Crystal & Space group & Theory & Remark & Result \\
\hline
(211) L12 La₃In surface & Pm-3m & DFT-PBE & - & surface energy 0.86 J/m² \\
Cu₂O:Li ([Li] = 10^18.5 cm⁻³, growth temperature 600 °C, anion share 1) & - & our DFT code (r²SCAN) & - & base-10 logarithm of the compensating charge per cubic centimeter 13.69 \\
(021) HfTa surface & Cmme & r²SCAN+rVV10 & - & vacuum work function 3.94 eV \\
TiSnO4 & I41md & hybrid DFT (HSE06) & - & calculated band gap 3.44 eV \\
AlIn3P3As on AlGa3As2Sb2 at −0.5% strain, anion first & - & HSE06 with PBE spin-orbit shift and PBE potential alignment & positive if it keeps its carrier in the second material & ΔE_c 0.274 eV \\
BaLa₄Y₅ & P-6m2 & DFT-PBE & - & magnetic moment 0.03 Bohr magnetons per atom \\
KTl₃UO₅ & Cm & hybrid DFT (HSE06) & - & calculated band gap 2.90 eV \\
Pb₂Cd₃Cl₂F₈ & I4/mmm & r²SCAN+rVV10 & - & mean atomic volume 15.7 Å³/atom \\
Mg₂ScSbO₆ & R3 & DFT (r2SCAN) & - & magnetic moment 0.00 Bohr magnetons per atom \\
Pd₂ZrAl & R-3m & DFT (r2SCAN) & - & ρ 8.08 g cm⁻³; signed distance to the hull of all other phases (positive above) 17 meV per atom; cohesive energy 5.21 eV/atom; total DOS at the Fermi energy 0.71 per eV per atom \\
GaP:Be ([Be] = 10^19 cm⁻³, growth temperature 1000 °C, anion share 0.58) & - & VASP (PBEsol) & - & log10 of the free hole concentration p in cm⁻³ 19.00; acceptor ionization energy 0.0392 eV; dopant chemical potential relative to saturation -0.682 eV \\
HfSi2PoO8 & C2/m & DFT (r2SCAN) & - & mean atomic volume 13.0 Å³/atom \\